Task: estimate the LAK on r²SCAN geometries result for an O atom (bonded to 1 In, 2 Ga and 1 Zn; 3.55 Å from the defect) at an O vacancy (charge 0; the missing O was bonded to 2 In, 1 Ga and 1 Zn; nearest metals In at 1.9 Å, Zn at 2.0 Å, Ga at 2.0 Å, In at 2.1 Å and Zn at 3.3 Å) in glassy InGaZnO4 (remark: such values missed their lab check; a learned potential made the glass).
Answer: ¹⁷O NMR quadrupolar coupling parameter C_Q -2.29 MHz